Calculated properties

the fourth transition state in the aqueous cleavage of the Si-O bond of SiF3-OSiH3 (a cluster model of SiO2) by acetic acid (3 further explicit waters, etchant at 1 mol/L, associative path; at this point: Si-O breaks) was studied in B3LYP-D4/C-PCM, where its r(Si–O_leaving) equals 2.811 angstrom and its magnitude of the imaginary vibrational frequency equals 70 cm⁻¹.

Within B3LYP-D4/C-PCM, the second intermediate in the aqueous cleavage of the Si-O bond of Si(OH)2F-OSiH3 (a cluster model of SiO2) by H3PO4 (1 further explicit water, etchant at 1 mol/L, associative path; at this point: adduct) is found to have a r(Si–O_leaving) of 1.992 angstrom.

Within B3LYP-D4/C-PCM, the second intermediate in the aqueous cleavage of the Si-O bond of Si(OH)3-OH by water (helped by H2PO4⁻) (3 further explicit waters, etchant at 1 mol/L, associative path; at this point: adduct) is found to have a r(Si–O_leaving) of 1.917 angstrom.

the reactant complex of the gas-phase reaction Si(OCH3)3(CH2CH2CH3) + SiCl(OSiH3)3 → SiCl(OCH3)2(CH2CH2CH3) + Si(OCH3)(OSiH3)3 (singlet; second reactant: a molecular model of a chloride; surface modeled: silica) was studied in ωB97X-D3(BJ), where its silicon–oxygen distance for the bond that the reaction cleaves equals 1.65 angstrom, its silicon-oxygen bond order from Mayer analysis for the bond that the reaction breaks equals 1.10, its silicon–chlorine distance for the bond that the reaction cleaves equals 2.06 angstrom, its silicon-chlorine bond order from Mayer analysis for the bond that the reaction breaks equals 1.10, its d(Si–Cl) for the bond formed by the reaction equals 4.87 angstrom and its MBO(Si–Cl) for the bond formed during the reaction equals 0.00.

Within B3LYP-D4/C-PCM, the first transition state in the aqueous cleavage of the Si-O bond of SiF3-OSi(OH)3 (a cluster model of SiO2) by water (helped by acetic acid) (3 further explicit waters, etchant at 1 mol/L, associative path; at this point: Si-O forms) is found to have a r(Si–O_leaving) of 1.594 angstrom, a magnitude of the imaginary vibrational frequency of 141 cm⁻¹, an incipient Si–O bond length of 2.261 angstrom and a bond angle between the attacking and departing groups of 84 °.

transition state 1 of HF2⁻ cleaving the Si-O bond between Si(CH3)(OH)2 and OSiH3 in an organosilicate low-k dielectric cluster model, in water (6 further explicit waters, etchant at 1 mol/L, associative path; at this point: Si-F forms) was studied in B3LYP-D4/C-PCM, where its r(Si–O_leaving) equals 1.672 angstrom, its magnitude of the imaginary vibrational frequency equals 141 cm⁻¹, its incipient Si–F bond length equals 2.279 angstrom and its bond angle between the attacking and departing groups equals 171 °.

Within ωB97X-D3(BJ), the reactant complex of the gas-phase reaction MoO2(acac)2 + SiH(NH2)3 → MoH(O)2(acac) + Si(NH2)3(OC(CH3)(CHC(O)(CH3))) (singlet; second reactant: a molecular model of a hydride on nitride; surface modeled: silicon nitride; acac: acetylacetonate) is found to have a d(Si–O) for the bond formed by the reaction of 3.94 angstrom and a MBO(Si–O) for the bond formed during the reaction of 0.00.

Within B3LYP-D4/C-PCM, the second intermediate in the aqueous cleavage of the Si-O bond of Si(C6H5)(OH)2-OSiH3 (a cluster model of a low-k film or a silane's monolayer) by HF2⁻ (3 further explicit waters, etchant at 1 mol/L, associative path; at this point: adduct) is found to have a r(Si–O_leaving) of 1.904 angstrom, a Si–F bond distance (new bond) of 1.721 angstrom and an angle θ between the newly formed bond and the bond to the leaving group (LG) of 175 °.

the first intermediate in the aqueous cleavage of the Si-O bond of SiF3-OSiH3 (a cluster model of SiO2) by H3PO4 (1 further explicit water, etchant at 1 mol/L, associative path; at this point: adduct) was studied in B3LYP-D4/C-PCM, where its r(Si–O_leaving) equals 1.659 angstrom.

Within B3LYP-D4/C-PCM, the first intermediate in the aqueous cleavage of the Si-O bond of SiF3-OSn(OH)3 (a cluster model of a silicate of Sn) by OH⁻ (3 further explicit waters, etchant at 1 mol/L, associative path; at this point: adduct) is found to have a r(Si–O_leaving) of 1.630 angstrom.

the first transition state in the aqueous cleavage of the Si-O bond of Si(OH)3-OSi(OH)2F (a cluster model of SiO2) by HF (3 further explicit waters, etchant at 1 mol/L, associative path; at this point: Si-F forms and 2 H transfers) was studied in B3LYP-D4/C-PCM, where its r(Si–O_leaving) equals 1.673 angstrom, its magnitude of the imaginary vibrational frequency equals 157 cm⁻¹, its incipient Si–F bond length equals 2.159 angstrom and its bond angle between the attacking and departing groups equals 179 °.

the gas-phase reaction SiH(CH3)(OH)2 + H2O → SiH(OH)3 + CH4 was studied in ωB97X-D3(BJ), where its r(Si–O) for the bond formed in the first product equals 1.64 angstrom, its Mayer bond order (MBO) of the newly formed Si–O bond in the first product equals 1.23, its q_Hirshfeld(Si) in product 1 equals 0.51 e, its new H–C bond length in the second product equals 1.10 angstrom and its Mayer's bond order for the new hydrogen-carbon bond in the second-listed product equals 1.00.

Within B3LYP-D4/C-PCM, the first transition state in the aqueous cleavage of the Si-O bond of Si(OH)3-OH by water (helped by F⁻) (3 further explicit waters, etchant at 1 mol/L, associative path; at this point: Si-O forms and 2 H transfers) is found to have a r(Si–O_leaving) of 1.690 angstrom, a magnitude of the imaginary vibrational frequency of 562 cm⁻¹, an incipient Si–O bond length of 1.875 angstrom and a bond angle between the attacking and departing groups of 90 °.

Within B3LYP-D4/C-PCM, the first transition state in the aqueous cleavage of the Si-O bond of Si(CH2CH2CF3)(OH)2-OSiH3 (a cluster model of a low-k film or a silane's monolayer) by water (helped by H3PO4) (3 further explicit waters, etchant at 1 mol/L, associative path; at this point: Si-O forms) is found to have a r(Si–O_leaving) of 1.709 angstrom, a magnitude of the imaginary vibrational frequency of 122 cm⁻¹, an incipient Si–O bond length of 2.311 angstrom and a bond angle between the attacking and departing groups of 170 °.

the first intermediate on the neutral-water route for aqueous cleavage of the Si–O bond of Si(OH)2F–OSi(OH)3 (cluster model of SiO2) (4 further explicit waters, in pure water, associative path; at this point: adduct) was studied in B3LYP-D4/C-PCM, where its r(Si–O_leaving) equals 1.649 angstrom.

Within B3LYP-D4/C-PCM, the first transition state for hydrolysis of the Si-O bond of the SiO2 cluster model Si(OH)2F-OSiH3 in aqueous solution (1 further explicit water, in pure water, associative path; at this point: Si-O forms) is found to have a r(Si–O_leaving) of 1.622 angstrom, a magnitude of the imaginary vibrational frequency of 140 cm⁻¹, an incipient Si–O bond length of 2.350 angstrom and a bond angle between the attacking and departing groups of 82 °.

the first transition state of Si-O bond breaking in the aqueous etching of SiO2 by H3PO4 (modeled with the Si(OSiH3)(OH)2-OSiH3 cluster) (2 further explicit waters, etchant at 1 mol/L, associative path; at this point: Si-O forms) was studied in B3LYP-D4/C-PCM, where its r(Si–O_leaving) equals 1.677 angstrom, its magnitude of the imaginary vibrational frequency equals 101 cm⁻¹, its incipient Si–O bond length equals 2.202 angstrom and its bond angle between the attacking and departing groups equals 179 °.

the third saddle point along the reaction path for Si–O bond rupture by HF in water-solvated Si(OH)3-OSi(OH)3 (cluster model for SiO2) (1 further explicit water, etchant at 1 mol/L, associative path; at this point: 2 H transfers) was studied in B3LYP-D4/C-PCM, where its r(Si–O_leaving) equals 1.765 angstrom and its magnitude of the imaginary vibrational frequency equals 139 cm⁻¹.

Within B3LYP-D4/C-PCM, the first transition state in the aqueous cleavage of the Si-O bond of Si(CF3)(OH)2-OSiH3 (a cluster model of a low-k film or a silane's monolayer) by H3PO4 (3 further explicit waters, etchant at 1 mol/L, associative path; at this point: Si-O forms) is found to have a r(Si–O_leaving) of 1.628 angstrom, a magnitude of the imaginary vibrational frequency of 112 cm⁻¹, an incipient Si–O bond length of 2.316 angstrom and a bond angle between the attacking and departing groups of 82 °.

Within B3LYP-D4/C-PCM, the second transition state in the aqueous cleavage of the Si-O bond of Si(OH)3-OGe(OH)3 (a cluster model of SiGe's oxide) by HF2⁻ with NH4⁺ (3 further explicit waters, etchant at 1 mol/L, its parts already together, associative path; at this point: H transfer) is found to have a r(Si–O_leaving) of 1.852 angstrom and a magnitude of the imaginary vibrational frequency of 185 cm⁻¹.

Within B3LYP-D4/C-PCM, the third transition state in the aqueous cleavage of the Si-O bond of Si(OH)3-OSi(OSiH3)3 (a cluster model of SiO2) by HF with H3O⁺ (3 further explicit waters, etchant at 1 mol/L, its parts already together, associative path; at this point: Si-O breaks) is found to have a r(Si–O_leaving) of 2.271 angstrom and a magnitude of the imaginary vibrational frequency of 133 cm⁻¹.

Within B3LYP-D4/C-PCM, the third transition state in the aqueous cleavage of the Si-O bond of SiH(OSiH3)2-OSiH3 (a cluster model of hydrogen silsesquioxane) by HF2⁻ (3 further explicit waters, etchant at 1 mol/L, associative path; at this point: Si-O breaks) is found to have a r(Si–O_leaving) of 2.202 angstrom and a magnitude of the imaginary vibrational frequency of 69 cm⁻¹.

Within B3LYP-D4/C-PCM, the first transition state in the aqueous cleavage of the Si-O bond of Si(OH)2F-OSiH3 (a cluster model of SiO2) by HF (1 further explicit water, etchant at 1 mol/L, associative path; at this point: Si-F forms and 2 H transfers) is found to have a r(Si–O_leaving) of 1.632 angstrom, a magnitude of the imaginary vibrational frequency of 209 cm⁻¹, an incipient Si–F bond length of 2.104 angstrom and a bond angle between the attacking and departing groups of 84 °.

Within B3LYP-D4/C-PCM, the first transition state in the aqueous cleavage of the Si-O bond of Si(OH)3-OH by F⁻ (4 further explicit waters, etchant at 1 mol/L, associative path; at this point: Si-F forms) is found to have a r(Si–O_leaving) of 1.661 angstrom, a magnitude of the imaginary vibrational frequency of 154 cm⁻¹, an incipient Si–F bond length of 2.144 angstrom and a bond angle between the attacking and departing groups of 81 °.

Within B3LYP-D4/C-PCM, the second transition-state structure of H2PO4⁻-induced Si-O bond rupture in aqueous Si(OSiH3)(CH3)2-OSiH3 (low-k OSG cluster) (3 further explicit waters, etchant at 1 mol/L, associative path; at this point: Si-O breaks and H transfer) is found to have a r(Si–O_leaving) of 2.064 angstrom and a magnitude of the imaginary vibrational frequency of 115 cm⁻¹.

the first intermediate in the aqueous cleavage of the Si-O bond of SiF3-OSiH3 (a cluster model of SiO2) by HF (2 further explicit waters, etchant at 1 mol/L, associative path; at this point: adduct) was studied in B3LYP-D4/C-PCM, where its r(Si–O_leaving) equals 1.678 angstrom.

the first intermediate in the aqueous cleavage of the Si-O bond of Si(OH)3-OB(OH)2 (a cluster model of borosilicate glass) by HF2⁻ with NH4⁺ (3 further explicit waters, etchant at 1 mol/L, its parts already together, associative path; at this point: adduct) was studied in B3LYP-D4/C-PCM, where its r(Si–O_leaving) equals 1.716 angstrom, its Si–F bond distance (new bond) equals 1.737 angstrom and its angle θ between the newly formed bond and the bond to the leaving group (LG) equals 177 °.

Within B3LYP-D4/C-PCM, INT2 for Si–O cleavage by H3PO4 in the SiO2 cluster model SiF3-OSi(OH)3 in aqueous solution (no further explicit waters, etchant at 1 mol/L, associative path; at this point: adduct) is found to have a r(Si–O_leaving) of 1.982 angstrom.

the fourth transition state in the aqueous cleavage of the Si-O bond of SiF3-OTi(OH)3 (a cluster model of a silicate of Ti) by HF2⁻ (3 further explicit waters, etchant at 1 mol/L, associative path; at this point: Si-O breaks) was studied in B3LYP-D4/C-PCM, where its r(Si–O_leaving) equals 3.163 angstrom and its magnitude of the imaginary vibrational frequency equals 57 cm⁻¹.

Within B3LYP-D4/C-PCM, intermediate no. 3 in the aqueous H3PO4 reaction that cleaves the Si-O bond of SiF3-OSiH3, a SiO2 cluster model (4 further explicit waters, etchant at 1 mol/L, associative path; at this point: adduct) is found to have a r(Si–O_leaving) of 1.844 angstrom.

the second intermediate in the aqueous cleavage of the Si-O bond of Si(CH3)(OH)2-OSi(OH)3 (a cluster model of a low-k organosilicate) by HF2⁻ with NH4⁺ (3 further explicit waters, etchant at 1 mol/L, its parts already together, associative path; at this point: adduct) was studied in B3LYP-D4/C-PCM, where its r(Si–O_leaving) equals 1.740 angstrom, its Si–F bond distance (new bond) equals 1.773 angstrom and its angle θ between the newly formed bond and the bond to the leaving group (LG) equals 171 °.

the first intermediate on the neutral-water route for aqueous cleavage of the Si–O bond of SiF3–OSi(OH)3 (cluster model of SiO2) (4 further explicit waters, in pure water, associative path; at this point: adduct) was studied in B3LYP-D4/C-PCM, where its r(Si–O_leaving) equals 1.629 angstrom.